First-principles data

When Zn₃In₂F₈ [C2/m] is calculated with r²SCAN+rVV10 shifted to the HSE06 gap, the zero-frequency electronic refractive index is 1.75, the electronic contribution to the dielectric constant is 3.07, the RI at 589 nm is 1.82, the static electronic birefringence is 0.117, the optical birefringence at 589 nm is 0.162 and the Abbe coefficient is 13.

We ran r²SCAN shifted to the HSE06 gap + SOC on Na₃Y₂ScTe₆ [C2/m] and found that its zero-frequency electronic refractive index is 2.65, its electronic contribution to the dielectric constant is 7.02, its RI at 589 nm is 3.15, its static electronic birefringence is 0.199, its optical birefringence at 589 nm is 0.504 and its optical absorption edge at 1 μm⁻¹ (direct transitions only) is 2.13 eV.

When RbNaMgTe₂ [I-4m2] is calculated with r²SCAN+rVV10 shifted to the HSE06 gap, the zero-frequency electronic refractive index is 2.20, the electronic contribution to the dielectric constant is 4.82, the RI at 589 nm is 2.35, the static electronic birefringence is 0.021, the optical birefringence at 589 nm is 0.041 and the Abbe coefficient is 9.2.

We ran r²SCAN shifted to the HSE06 gap on NaCaPaO₄ [Imma] and found that its zero-frequency electronic refractive index is 1.76, its electronic contribution to the dielectric constant is 3.11, its RI at 589 nm is 1.79, its static electronic birefringence is 0.121, its optical birefringence at 589 nm is 0.128 and its Abbe coefficient is 43.